DFT results

Sr2TeBr2 (space group No. 164); r²SCAN+rVV10; mean atomic volume: 35 A^3/atom
Sc5Hf2Ta3Os10 (space group Immm), (010) surface; r2SCAN; γ_surf: 2.8 J/m2
Hf3AsN3 (space group No. 160); HSE06; theoretical Eg^dir: 0.88 eV
MoBSe3 (space group No. 164); rev-vdW-DF2; total magnetic moment per atom: 0.0 μ_B/atom
ZnSbAsO6 (space group No. 102); r²SCAN+rVV10; bulk modulus: 213 GPa
AlBO3 (space group No. 14); r2SCAN; heat of formation: -2.9 eV/atom
Li3NbO4 (space group Pmn21); r2SCAN; density: 3.31 g/cm3; cohesive energy: 5.42 eV/atom
LiTcP (space group P4/nmm); r2SCAN; mean atomic volume: 15 A^3/atom
LiYC6Te2 (space group P21/m); r²SCAN+rVV10; heat of formation: -0.6 eV/atom
La2FeGaO6 (space group No. 14), ion: O, by: vacancy, directions: 1; HSE06 (on a learned potential's structures, which DFT didn't relax again where its forces were small, with any size correction from that potential's own relaxations, and in HSE06's lattice) (remark: here with no correction for the supercell's size); Em(V_O) along the lowest-barrier path (HSE06): 0.34 eV
Th3Ta2N7 (110) (space group No. 139); r2SCAN; work function: 3.0 eV
Li8Cd4InSn2SbTe16 (space group No. 81), interstitial Ag; r²SCAN+rVV10; volume occupied by a single inserted Ag atom: 14.1 Å3; change in the cell's net magnetic moment due to a single silver interstitial: 0.94 Bohr magnetons
RuNbO4 (space group No. 109); r2SCAN; density: 6.39 g/cm3; energy above the lowest-energy combination of other phases: 17 meV per atom; cohesive energy: 6.11 eV/atom; total DOS at the Fermi energy: 0.11 per eV per atom
Na6Ba3Zr26N39 (space group P3); r2SCAN; G-modulus: 61 GPa; E: 159 GPa
Ba4La2Cu5TaO14 (space group P4/mbm); r2SCAN; maximum local magnetic moment: 0.50 Bohr magnetons; volume magnetization μ0M: 0.00 T; unsigned degree of spin polarisation at EF: 0.00 %; ferromagnetic stabilization energy relative to the lowest competing magnetic order: -63 meV per magnetic atom
Lu2Co2Ga (001) (space group No. 71), ISPIN = 1; PBEsol; γ_surf: 1.4 J/m2
Li7AgCo8C32O32 (space group No. 8); HSE06; bandgap calculated with spin–orbit coupling (SOC): 3.87 eV
LiTaO2 (space group P63/mmc); r²SCAN+rVV10; G-modulus: 124 GPa; E: 303 GPa
YCoWO6 (space group Pna21); r2SCAN; bulk modulus: 191 GPa
rock-salt MgSe; r2SCAN; mean atomic volume: 21 A^3/atom
In12Ga11Ge2P23 (space group No. 25); r²SCANh; bandgap calculated with spin–orbit coupling (SOC): 0.84 eV; density: 4.53 g/cm3; energy above the lowest-energy combination of other phases: 58 meV per atom
Ta4Rh9Pt7 (space group Pm), (102) surface; r2SCAN; γ_surf: 2.3 J/m2
BaSi4O9 (space group No. 12); r2SCAN; self-trapping energy EST for electrons: 0.08 eV; separation between the self-trapped electron level and the bottom of the conduction band: 3.34 eV
TmLuO2(O2) (space group P-1); r²SCAN+rVV10; heat of formation: -3.2 eV/atom
Tc3N (space group No. 187); r2SCAN; total magnetic moment per atom: 0.0 μ_B/atom
Sr3AlHO4 (space group No. 140); r2SCAN; total magnetic moment per atom: 0.0 μ_B/atom
Zr3SbO8 (space group No. 1); r2SCAN; G-modulus: 45 GPa; E: 110 GPa
CsCl-type LiAu (space group Pm-3m), (110) surface, slab: large; r2SCAN; E_ads(H) from r2SCAN: -0.06 eV; E_ads(S) from r2SCAN: -1.24 eV; E_ads(H) − E_ads(S) (r2SCAN): 1.17 eV
AsSe2 (space group C2); G0W0 with spin-orbit coupling; theoretical bandgap energy: 1.9 eV
BaLu2Hf4S12 (space group No. 12); a fit to the RPA's screening (on r²SCAN's bands); screening parameter μ: 1.21 Å⁻¹
MgHg2CdGe2Si2P8 (space group No. 1); r2SCAN; mean atomic volume: 22 A^3/atom
Zr6Pb3C4 (space group No. 187); r2SCAN; G-modulus: 75 GPa; E: 184 GPa